At the r2SCAN level, MgCd2S2Te [P3m1] ((0001) plane strained biaxially by +4.5%) shows an energy relative to the unstrained cell of 29.27 meV/atom and a mean in-plane stress, positive in tension of 3.603 GPa.
According to PBEsol, InAl2P3 [I-4m2] ((001) plane strained biaxially by +2%) has an energy relative to the unstrained cell of 5.857 meV/atom and a mean in-plane stress, positive in tension of 2.101 GPa.